r2SCAN run on Fe4P12Tb (No. 204) finished: density of states at the Fermi energy = 0.37 per eV per atom